compound, symmetry, system, method, calculated band gap [eV]
SrCuF₄, "I4/mcm, tetragonal", -, r²SCAN, 2.51
ordered Ge₀.₆₂₅Si₀.₃₇₅O₂, "C2, monoclinic", -, G0W0 with spin-orbit coupling, 7.70
CsEu₂F₇, "Cmmm, orthorhombic", -, r2SCAN+rVV10, 0.16
NbNSe, "R3̄m, rhombohedral", -, HSE, 0.37
W₃Te₂, "P2₁/m, monoclinic", no spin, r2SCAN+rVV10, 0.00
GaSnSb, "P6₃mc, hexagonal", -, r2SCAN+rVV10, 0.00
Ag₃SbO₃, "R3c, rhombohedral", -, r2SCAN+rVV10, 2.11
Mo3ReO12, P4, no spin, r2SCAN+U, 0.00
YSc4N5, P4/nmm, -, r²SCAN, 0.26
Ga₂V₃S₆, "P3̄m1, trigonal", -, r²SCAN, 0.43
K₂ZnSi, "Cmcm, orthorhombic", -, HSE, 0.77
beta-C2S, "P2₁/c, monoclinic", -, HSE, 6.65